Calculated properties

According to GGA-PBE, a (110)-oriented tetragonal ordered Hf₀.₅Ti₀.₅N surface (space group P4/mmm, #123) (slab thickness = 6.6 Å) has a work function φ of 2.4 eV.
At the LDA level, a (101̄0)-oriented trigonal AlIn₅N₆ surface (space group P31m, #157) (slab thickness = 15.8 Å) shows an ionization energy of 5.7 eV.
According to GGA-PBEsol, monoclinic Sc₃YAl₂N₆ (space group C2, #5) has a CBM effective mass of 0.40 mₑ.
At the PET-MAD-S 1.6 (machine-learned potential) level, Ti5C2N3 (space group C2/m) shows a formation energy from the elements of -1.7 eV atom⁻¹.
At the HSE06@PBE level, rhombohedral In₄Al₄P₄Sb₃As (space group R3m, #160) shows a calculated E_gap of 0.8 eV.
At the GGA-PBE level, a (110)-oriented cubic ordered Sn₀.₅Ge₀.₅ surface (space group F4̄3m, #216) (hydrogen-terminated film, 11.0 Å thick) shows a surface energy referenced to the bulk and molecular H₂ of 0.424 J m⁻².
At the vdW-DF2 level, the (11-20) surface of Al3As2Sb (space group P3m1) (6.2 Å film) shows an electron affinity of 4.8 eV.
At the HSEsol level, a sheet of bismuth tribromide shows an ionization energy of 7.9 eV.
According to RPBE, a (001) film of Pt₂Ni₃Cu (~12 Å slab cut parallel to {101} of the tetragonal parent structure, with Co occupying the outermost Ni sites) has an electronic DOS in a window of about ±0.2 eV centered on the Fermi energy of 1.208 states/eV per atom, a spin polarization near EF of -52.29 % and a maximum local spin moment of 1.799 μB.
According to SCAN, Nb_Mo⁰ in hexagonal NbMoS₄ (space group P6̄m2, #187) (pure-element reservoirs, 24-atom supercell) (remark: doubtful: it includes the strain energy of another functional's geometry) has an energy of formation of -0.5 eV.
According to PBE0, Ga_Ge in orthorhombic SnGeSiN₄ (space group Imma, #74) (1 out of 4) has a calculated maximum gap around the Fermi energy of 2.493 eV, a calculated E_gap (HOMO-LUMO) of 0.000 eV, a total spin moment ms of the cell of 1 μB and a maximum local spin moment of 0.116 μB.
According to GGA-PBEsol, a (100)-oriented tetragonal SrAuSi₃ surface (space group I4mm, #107) (slab thickness = 6.6 Å) has a work function φ of 4.0 eV.
According to PBE+D3, rhombohedral Pb₂CGe (space group R3m, #160) (remark: doubtful: it includes the strain energy of another functional's geometry) has a formation energy from the elements of 1.0 eV atom⁻¹.
At the revPBE+D3(BJ) level, As substituting for Te (site 2 of 2) in InGa3Te2S2 (space group P3m1) (1 in 8) (remark: doubtful: it includes the strain energy of another functional's geometry) shows an energy of substitution of 0.9 eV.
According to PBE+D3(BJ), a sheet of monoclinic TiTaS₂Te₂ (space group C2/m, #12) (thickness 1 layer) has a work function φ of 4.6 eV.
Measurements on PbTe (phase not stated) find a band gap of 0.31 eV (300 K, at L point). At the optB86b-vdW level, hexagonal lead(II) telluride (space group P6₃/mmc, #194) (remark: doubtful: the gap is so narrow that the bands may be crossed or inverted) shows a calculated E_gap of 0.1 eV.
At the GGA-PBE level, a (112̄0)-oriented rhombohedral ZrNbBSi surface (space group R3m, #160) (slab thickness = 3.4 Å) shows an ionization energy of 4.1 eV.
According to GGA-PBE, the (11-20) surface of CuCrS2 (space group R3m) (6.9 Å film) has a work function φ of 4.7 eV.
According to GGA-PBEsol, a (112̄0)-oriented trigonal GaAl₃N₃P surface (space group P3m1, #156) (slab thickness = 4.9 Å) has an ionization energy of 5.1 eV.
At the MS2 level, a neutral Ge vacancy (site 1 of 4) in SiGe (space group R3m) (32-atom cell, Ge-rich) (remark: doubtful: it includes the strain energy of another functional's geometry) shows an energy of formation of 3.8 eV.
At the GGA-PBE level, zinc-blende GaSb (space group F-43m) shows a volume of 30 Å³ per atom.
According to PW91, a (110)-oriented tetragonal RuCoAl₂ surface (space group P4/mmm, #123) (slab thickness = 10.3 Å) has a calculated E_gap of 0.0 eV.
At the r²SCAN+rVV10 level, a sheet of orthorhombic WSSe (space group Imm2, #44) (thickness 1 layer) shows a hole effective mass mh* harmonically averaged over directions of 0.432 mₑ.
Measurements on bulk CdSnAs2 (I-42d) find a band gap of 0.27 eV (300 K, reflectance spectra). According to r²SCAN, the (110) surface of chalcopyrite CdSnAs2 (space group I-42d) (8.6 Å film) has a calculated E_gap of 0.9 eV.
Measurements on CaCO3 (R-3c) find a formation enthalpy of -1206.9 kJ/mol, or -2.5017 eV/atom (limestone (calcite), 298.15 K). At the GGA-PBE level, calcite calcium carbonate shows a formation energy from the elements of -2.4 eV atom⁻¹.
According to rSCAN, a (110)-oriented cubic Li₂CuGe surface (space group F4̄3m, #216) (slab thickness = 8.5 Å) (remark: doubtful: it includes the strain energy of another functional's geometry) has a surface formation energy of 0.9 J m⁻².
At the PBE+D3(BJ) level, As_S in trigonal ordered AlSe₀.₇₅S₀.₂₅ (space group P3m1, #156) (1 out of 4) (remark: doubtful: the moment doesn't fit the electron count, so bands are partly filled on this k-mesh) shows a total spin moment ms of the cell of 0.564 μB and a maximum local spin moment of 0.119 μB.
At the RPBE level, Ge_Ti⁰ in monoclinic TiGeSi (space group C2/c, #15) (pure-element reservoirs, 36-atom supercell) (remark: doubtful: it includes the strain energy of another functional's geometry) shows an energy of formation of 4.2 eV.
At the PET-OMAD-S (machine-learned potential) level, rhombohedral InGaS₃ (space group R32, #155) shows a formation energy from the elements of -0.6 eV atom⁻¹.
According to r²SCAN, W substituting for Ta in ferroelectric LiTaO3 (space group R3c) (1 in 8) (remark: doubtful: it includes the strain energy of another functional's geometry) has an energy of substitution of 4.0 eV.
According to SevenNet-0+D3(BJ) (machine-learned potential), NaLaOSe (space group R3m) has a formation energy from the elements of -2.2 eV atom⁻¹.
At the PET-OMAD-S+D3(BJ) (machine-learned potential) level, a sheet of hexagonal tungsten disulphide (space group P6₃/mmc, #194) (2 ML) shows a cleavage energy of 0.9 J m⁻².